First-principles data

formula	case	theory	remark	core-level In 3d binding-energy shift (relative to its element's mean in the defect-free film) [eV]
underdense amorphous InGaZnO4 of density 5.24 g/cm³	In atom (neighbours O at 2.05, 2.07, 2.17, 2.19, 2.34 and 2.42 Å; nearest metal Zn at 3.02 Å), quenched sample no. 5, free of defects	HSE06 ΔSCF on r2SCAN geometries	not checked against measurements; a learned potential made the glass	0.20